First-principles data

Formula, System, Theory, Remark, "FM slab spin moment difference, coated minus uncoated [μB per molecule]"
pristine (111) facet of Ni, "ordered monolayer of the carboxylic acid C13H10O2 (R-COOH → RCOO* + ½ H2, R = biphenyl-4-yl), molecules packed at 3.85 per nm², 2 to a cell", BEEF-vdW on rev-vdW-DF2 geometries, not checked against measurements; uncertain by about 0.2 μB, 0.1